Calculated properties

Bi$_{3}$AsTe$_{6}$ (R3m) by r²SCAN+rVV10 → atomic volume 33.2 Å³ per atom
Ti2PTe2 (R-3m) by optB86b-vdW → atomic volume 21.7 Å³ per atom